Calculated properties

compound, symmetry, functional, remark, result
tetragonal CaRhO2S, P4/mmm, MACE-MPA-0 (machine-learned potential), without LO-TO splitting, top zone-centre optical mode 518 cm⁻¹
monoclinic Ge3Hf3N8, Pm, DFT-PBEsol, -, V/N 14.5 Å^3/atom